Ca₂Au₄AgGa₃ (space group P4̄m2), neutral point defect Gaᵢ, vs. pure elements, 30 atoms/cell by GGA-PBEsol => defect formation energy 0.7 eV
VW₂MoSi₈ (space group P4/mmm), neutral point defect W_{V}, vs. pure elements, 48 atoms/cell by r2SCAN+SOC (remark: doubtful: it includes the strain energy of another functional's geometry) => defect formation energy 0.3 eV
Ca₄RhPd₃ (space group P4/mmm), neutral point defect Rh_{Ca}, vs. pure elements, 32 atoms/cell by HSE (remark: doubtful: it includes the strain energy of another functional's geometry) => defect formation energy 1.9 eV
Pb2CdSe2Te (space group P-3m1), neutral Cd vacancy, 24-atom cell, from the pure elements by DFT-LDA (remark: doubtful: it includes the strain energy of another functional's geometry) => defect formation energy 1.9 eV